Within harmonic transition-state theory on optB88-vdW//rev-vdW-DF2, the CH3CH2OH* → CH3CH2O* + H* step on the (0001) facet of Ru precovered with 1.3 DMPD per nm² (1.59 nm² cell, dmpd: 2,4-dimethylpentadienyl) (remark: the same calculation in rev-vdW-DF2 missed its lab check on clean surfaces' barriers; any barrier to entering the layer is left out) is found to have a common logarithm of the reaction probability per surface collision from the gas phase at 300 °C, layer blocking not included of -1.2.
Within harmonic transition-state theory on optB88-vdW//rev-vdW-DF2, the reaction MoBr4* → MoBr3* + Br* on Mo(110) precovered with 3.6 C2H5 per nm² (1.12 nm² cell) (remark: the same calculation in rev-vdW-DF2 missed its lab check on clean surfaces' barriers; the saddle has no imaginary mode on a rigid slab; an earlier saddle may be higher; may be too fast, as any rise to the separated fragments isn't counted; further bonds break past the saddle) is found to have a common logarithm of the reaction probability per surface collision from the gas phase at 300 °C, layer blocking not included of 0.0.